Within ωB97M-V//ωB97X-D3(BJ), the gas-phase dissociation Co(CO)2(NO)(NMe3) → Co(CO)2(NMe3) + NO (remark: not checked against measurements; spin-contaminated) is found to have a D_0 of 1.83 eV.
the loss of SH from Nb(SH)₅ to give Nb(SH)₄ in the gas phase was studied in CCSD(T)//ωB97X-D3(BJ) (remark: not checked against measurements), where its D_0 equals 2.08 eV.
Within CCSD(T)//ωB97X-D3(BJ), the gas-phase dissociation ZrCl2(OMe)2 → ZrCl2(OMe) + OCH3 (remark: not checked against measurements) is found to have a D_0 of 5.05 eV.
Within ωB97M-V//ωB97X-D3(BJ), the gas-phase dissociation NbF4(NHtBu) → NbF3(NHtBu) + F (remark: not checked against measurements) is found to have a D_0 of 5.19 eV.
Within CCSD(T)//ωB97X-D3(BJ), the gas-phase dissociation Si(CH2tBu)Cl3 → Si(CH2tBu)Cl2 + Cl (remark: not checked against measurements) is found to have a D_0 of 4.75 eV.
Within CCSD(T)//ωB97X-D3(BJ), the gas-phase dissociation GaMe3(NHMe2) → GaMe3 + HNMe2 (remark: not checked against measurements) is found to have a D_0 of 0.94 eV.
Within CCSD(T)//ωB97X-D3(BJ), the gas-phase dissociation Nb(vinyl)Cl4 → Nb(vinyl)Cl3 + Cl (remark: not checked against measurements; some of this molecule's thresholds have a large triples correction) is found to have a D_0 of 3.13 eV.
Within PBE0-D3(BJ)//ωB97X-D3(BJ), the gas-phase dissociation Co(CO)2(NO)(SMe2) → Co(CO)2(NO) + Me2S (remark: not checked against measurements) is found to have a D_0 of 1.17 eV.
Within PBE0-D3(BJ)//ωB97X-D3(BJ), Nb–CMe3 bond dissociation in gas-phase Nb(CMe3)Cl₄, giving NbCl₄ + CMe3 (remark: not checked against measurements) is found to have a D_0 of 1.10 eV.
Within ωB97M-V//ωB97X-D3(BJ), the gas-phase dissociation SbH2(OtBu) → SbH2 + OtBu (remark: not checked against measurements) is found to have a D_0 of 2.69 eV.
Within B2GP-PLYP-D3(BJ)//ωB97X-D3(BJ), MoO₂Cl₂(thf) → MoO₂Cl(thf) + Cl in the gas phase (thf: tetrahydrofuran) (remark: not checked against measurements) is found to have a D_0 of 3.62 eV.
the gas-phase dissociation TiH(iPr)3 → Ti(iPr)3 + H was studied in ωB97M-V//ωB97X-D3(BJ) (remark: not checked against measurements), where its D_0 equals 2.78 eV.
Within r2SCAN-D4//ωB97X-D3(BJ), the gas-phase dissociation BMe3(thf) → BMe2(thf) + CH3 (thf: tetrahydrofuran) (remark: not checked against measurements) is found to have a D_0 of 3.85 eV.
Within B2GP-PLYP-D3(BJ)//ωB97X-D3(BJ), the gas-phase dissociation RhCp(CO)(thf) → Rh(CO)(thf) + Cp (thf: tetrahydrofuran) (remark: not checked against measurements) is found to have a D_0 of 3.07 eV.
Within PBE0-D3(BJ)//ωB97X-D3(BJ), the gas-phase dissociation GaCl2(iPr-amd) → GaCl(iPr-amd) + Cl (iPr-amd: N,N'-diisopropylacetamidinato) (remark: not checked against measurements) is found to have a D_0 of 4.51 eV.
the gas-phase dissociation Co(acac)(C4H6) → Co(C4H6) + acac (acac: acetylacetonato, ligand: butadiene) was studied in r2SCAN-D4//ωB97X-D3(BJ) (remark: not checked against measurements; a ground state's spin is unsure), where its D_0 equals 4.50 eV.
Within ωB97M-V//ωB97X-D3(BJ), the gas-phase dissociation AlCl2(hmds) → AlCl(hmds) + Cl (hmds: bis(trimethylsilyl)amido) (remark: not checked against measurements) is found to have a D_0 of 5.24 eV.
the gas-phase dissociation Pt(CO)3(PMe3) → Pt(CO)3 + PMe3 was studied in r2SCAN-D4//ωB97X-D3(BJ) (remark: not checked against measurements), where its D_0 equals 1.36 eV.
Within CCSD(T)//ωB97X-D3(BJ), the vapor-phase elimination of atomic Cl from MoCl₅(NH₂) to give MoCl₄(NH₂) (remark: not checked against measurements; some of this molecule's thresholds have a large triples correction) is found to have a D_0 of 1.22 eV.
the vapor-phase elimination of atomic Cl from ZnCl(NC₄H₈) to give Zn(NC₄H₈) (ligand: pyrrolidino) was studied in CCSD(T)//ωB97X-D3(BJ) (remark: not checked against measurements), where its D_0 equals 4.65 eV.
the gas-phase dissociation SiCpCl3 → SiCpCl2 + Cl was studied in CCSD(T)//ωB97X-D3(BJ) (remark: not checked against measurements), where its D_0 equals 4.77 eV.
Within B2GP-PLYP-D3(BJ)//ωB97X-D3(BJ), the gas-phase dissociation Sc(OH)(OiPr)2 → Sc(OiPr)2 + OH (remark: not checked against measurements) is found to have a D_0 of 5.42 eV.
Within r2SCAN-D4//ωB97X-D3(BJ), the gas-phase dissociation NbF5(PMe3) → NbF4(PMe3) + F (remark: not checked against measurements) is found to have a D_0 of 5.61 eV.
Within r2SCAN-D4//ωB97X-D3(BJ), the gas-phase dissociation NbCl4(NEtMe) → NbCl3(NEtMe) + Cl (remark: not checked against measurements) is found to have a D_0 of 3.23 eV.